Computed values

| formula | space group | system | functional | remark | result |
|---|---|---|---|---|---|
| cubic diamond (carbon) | - | nearest-neighbor Mg$_{C}$–V$_{C}$ pair, most stable configuration of each charge state | hybrid DFT (HSE06) | - | relaxation volume in charge state -2 with the Fermi level at the valence band maximum 6.4 Å^3; relaxation volume for q = -2, E$_F$ at the CBM 4.7 Å^3; rate of change of the formation energy with equibiaxial tensile strain in (001), charge -2, Fermi level at the top of the valence band -331 meV/%; dE_f/dε for uniaxial stress ∥ [110] (ε > 0 in tension, q = -2, E$_F$ = E$_{VBM}$, min. over orientations) -253 meV/%; maximum strain derivative of the defect formation energy over orientations, uniaxial tension along [110], charge state -2, Fermi level at the VBM -75 meV/% |
| 2H-aluminum nitride | - | nearest-neighbor Mg$_{Al}$–Mg$_{Al}$ pair, most stable configuration of each charge state | DD-r2SCAN | not checked against measurements | relaxation volume in charge state -1 with the Fermi level at the valence band maximum 9.9 Å^3; relaxation volume for q = -1, E$_F$ at the CBM 2.9 Å^3; rate of change of the formation energy with equibiaxial tensile strain in (001), charge -1, Fermi level at the top of the valence band -390 meV/%; dE_f/dε for uniaxial stress ∥ [100] (ε > 0 in tension, q = -1, E$_F$ = E$_{VBM}$, min. over orientations) -143 meV/%; maximum strain derivative of the defect formation energy over orientations, uniaxial tension along [100], charge state -1, Fermi level at the VBM -137 meV/% |
| wurtzite gallium nitride | P6$_3$mc | nearest-neighbor Cd$_{Ga}$–F$_{i}$ pair, most stable configuration of each charge state | hybrid DFT (HSE06) | the pair may not be bound; not checked against measurements | relaxation volume in charge state -2 with the Fermi level at the valence band maximum 17.1 Å^3; relaxation volume for q = -2, E$_F$ at the CBM 4.9 Å^3; rate of change of the formation energy with equibiaxial tensile strain in (001), charge -2, Fermi level at the top of the valence band -294 meV/%; dE_f/dε for uniaxial stress ∥ [100] (ε > 0 in tension, q = -2, E$_F$ = E$_{VBM}$, min. over orientations) -107 meV/%; maximum strain derivative of the defect formation energy over orientations, uniaxial tension along [100], charge state -2, Fermi level at the VBM -96 meV/% |
| α-quartz silica | P3$_2$21 | nearest-neighbor Ga$_{Si}$–K$_{i}$ pair, most stable configuration of each charge state | DD-r2SCAN | depends on the cell's size; not checked against measurements | Ω$_{rel}$ at q = 0 47.6 Å^3; formation energy sensitivity to equibiaxial tensile strain in the (001) plane for the defect with charge 0, ∂E$_{form}$/∂ε -224 meV/%; lowest slope of formation energy vs. tensile strain among defect orientations, uniaxial stress along [100], charge 0 -138 meV/%; strain sensitivity of the defect formation energy under [100] uniaxial tensile stress, signed maximum over orientations (q = 0) -63 meV/% |
| wurtzite zinc oxide | - | point defect Cr$_{Zn}$, most stable configuration of each charge state | DD-r2SCAN | not checked against measurements | relaxation volume in charge state +1 with the Fermi level at the valence band maximum 2.0 Å^3; relaxation volume for q = +1, E$_F$ at the CBM 4.5 Å^3; rate of change of the formation energy with equibiaxial tensile strain in (001), charge +1, Fermi level at the top of the valence band -79 meV/%; dE_f/dε for uniaxial stress ∥ [100] (ε > 0 in tension, q = +1, E$_F$ = E$_{VBM}$, min. over orientations) -49 meV/%; maximum strain derivative of the defect formation energy over orientations, uniaxial tension along [100], charge state +1, Fermi level at the VBM -8 meV/% |
| monoclinic ZrO2 | P21/c | Cl on O's site next to interstitial F, in its lowest form at each charge | hybrid DFT (HSE06) | not checked against measurements | Ω$_{rel}$ at q = 0 7.5 Å^3; formation energy sensitivity to equibiaxial tensile strain in the (001) plane for the defect with charge 0, ∂E$_{form}$/∂ε -146 meV/%; strain coefficient of the formation energy for uniaxial stress along [100], tension positive, charge state q = 0 3 meV/% |
| argutite (germanium dioxide) | - | point defect Hg$_{Ge}$, most stable configuration of each charge state | DD-r2SCAN | not checked against measurements | relaxation volume in charge state -1 with the Fermi level at the valence band maximum 15.8 Å^3; relaxation volume for q = -1, E$_F$ at the CBM 7.5 Å^3 |
| zinc-blende GaAs | F-43m | interstitial Ni, in the lowest form on its migration path | hybrid DFT (HSE06) | the same calculation in r2SCAN missed its lab check | Ω$_{rel}$ at q = 0 6.8 Å^3 |